DFT results

Li2SrGeO2S2 (C2) / DFT (r2SCAN) / formation enthalpy -1.90 eV per atom